Computed values

ωB97M-V/SMD//B3LYP-D4 with no outer waters predicts that aqueous [Pb(C2H4NO2)(H2O)3]⁺ (roughly square pyramidal, singlet, ligand bound by 1 amine N and 1 carboxyl O; ligand, in any protonation state: glycinate) has a Wiberg bond order from Pb to the ligand's carboxyl O of 0.32, a Wiberg bond order from Pb to the ligand's amine N of 0.38, a lowest Wiberg bond order from Pb to water of 0.17 and a highest Wiberg bond order from Pb to water of 0.20.